rVV10 predicts that molybdenum-site vanadium (next to 3 S and 3 Se) in Mo$_2$WS$_3$Se$_3$ (P3m1) (1 in 8) has a substitution energy E$_{sub}$ of -0.07 eV.
hybrid DFT (HSE06) predicts that a neutral vacant silicon site (site 7 of 8) in Ni$_2$TiHfSi$_8$ (P1) (36-atom cell, from the pure elements) (remark: doubtful: it includes the strain energy of another functional's geometry) has an E$_{form}$ of 1.42 eV.
DFT (PBEsol) gives a (001) film of Ca4PtAu (about 11 Å thick (on the ordered crystal's own axes), with Eu for the outermost Ca) a total magnetic moment per atom of 0.61 Bohr magnetons per atom.
DFT (r2SCAN) gives the (100) face of Rh$_2$AsBi (P2$_1$/c) (7.6 Å film) a work function Φ of 4.37 eV.
DFT (PBEsol) predicts that a neutral Ge vacancy (site 1 of 3) in La2Ir3RhGe4 (P-4m2) (30-atom cell, from the pure elements) has an E$_{form}$ of 2.35 eV.
PET-OMat-S (machine-learned potential) gives phosphorus-site palladium (site 1 of 4) in monoclinic ZnP$_2$ (1 in 32) a substitution energy E$_{sub}$ of 1.43 eV.
DFT (PBEsol) gives a neutral Sn vacancy in a sheet of SnZnTe2 (36-atom cell, from the pure elements) an E$_{form}$ of 1.76 eV.
HISS predicts that the (100) face of NbK$_2$FrO$_4$ (I$\bar{4}$2m) (9.7 Å film) has an electron affinity (EA) of 2.06 eV.
hybrid DFT (HSE06) gives In substituting for Si in CoAl6Si2 (P31m) (1 in 12) an average DOS within approximately ±0.4 eV of the Fermi level of 0.198 states/eV per atom.
DFT-LDA gives a sheet of SnGeTe2 (R3m) (1 layer) a calculated E$_g$^dir of 1.009 eV.
hybrid DFT (HSE06) predicts that a neutral vacant gallium site (11-fold site) in Ga$_4$Ir$_2$Sc (R$\bar{3}$m) (49-atom cell) has an average DOS within approximately ±0.4 eV of the Fermi level of 0.353 states/eV per atom.
r2SCAN+rVV10 gives a neutral vacant iodine site in MnTlSbI$_6$ (P312) (27-atom cell) (remark: doubtful: the moment doesn't fit the electron count, so bands are partly filled on this k-mesh) a net spin magnetisation per cell of 15 μB and a maximum spin magnetic moment on a single atom of 4.631 μB.
MACE-MPA-0+D3(BJ) (machine-learned potential) gives CdZn$_2$MgSSeTe$_2$ (P1) a bulk modulus B$_0$ of 51 GPa.
HSE06+D3 predicts that iodine-site selenium (site 2 of 2) in SrI$_2$ (R$\bar{3}$m) (1 in 16) has a calculated width of the largest electronic gap close to E$_F$ of 3.080 eV, a calculated energy of the lowest unoccupied state relative to the highest occupied state of 1.700 eV and a net spin magnetisation per cell of 1 μB.
DFT-LDA gives a neutral vacant antimony site (5-fold site) in BiRh$_4$Sr$_2$Sb$_3$ (C222) (30-atom cell, from the pure elements) (remark: doubtful: it includes the strain energy of another functional's geometry) an E$_{form}$ of 3.99 eV.
DFT (PBEsol) predicts that a neutral vacant barium site in IrPtBaGe$_2$ (I$\bar{4}$m2) (25-atom cell) has an average DOS within approximately ±0.4 eV of the Fermi level of 0.357 states/eV per atom.
Measurements on bulk Sn2Rh (C16, I4/mcm) find a band gap of 0 eV (a metal, no gap). DFT (PBEsol) gives the (101) face of Sn$_2$Rh (I4/mcm) (10.6 Å film) a calculated bandgap of 0.00 eV.
hybrid DFT (HSE06) gives the (100) face of BiPbO$_2$F (P2$_1$/m) (12.3 Å film) an electron affinity (EA) of 2.15 eV.
DFT (r2SCAN) predicts that vanadium-site cadmium in tetragonal VLaO$_4$ (I4$_1$/amd) (1 in 6) has a lattice parameter a of 7.514 angstrom, a lattice constant c of 6.633 angstrom, an average distance from the dopant site to its 4 nearest neighbors of 2.032 angstrom and a relative change in volume per atom of 2.674 %.
DFT (PBEsol) predicts that SnPd$_7$Ge$_2$ (I4/mmm) has a bulk modulus B$_0$ of 171 GPa.
DFT-LDA gives selenium-site chlorine in a sheet of Ta$_2$PtS$_4$Se$_2$ (1 in 10) a work function Φ of 5.40 eV.
hybrid DFT (HSE06) predicts that InPt$_4$Ni$_3$ (Pmmm) has an average DOS within approximately ±0.4 eV of the Fermi level of 0.318 states/eV per atom, a spin polarisation near the Fermi level of -32.34 % and a maximum spin magnetic moment on a single atom of 1.257 μB.
MACE-MPA-0+D3(BJ) (machine-learned potential) gives a neutral vacant strontium site (next to 4 S and 2 Se) in Sr$_5$SSe$_4$ (I4/mmm) (30-atom cell, from the pure elements) an E$_{form}$ of 5.46 eV.
TM predicts that the (001) face of InKS (Cmcm) (15.0 Å film) has a calculated bandgap of 0.78 eV.